First-principles data

Formula; Case; Theory; new Cl-Ge bond length in the product [Å]; new Si-Ge bond length in the product [Å]
Ge(100)-p(2×2) with tilted dimers and no adsorbates; "reaction SiCl3* → SiCl2* + Cl* (further dissociation; following Si2Cl6 → SiCl3* + SiCl3*; the grafted Si is bonded to one Ge of the surface; SiCl3 = trichlorosilyl), 1.28 nm² simulation cell"; r2SCAN+rVV10; 2.20; 2.47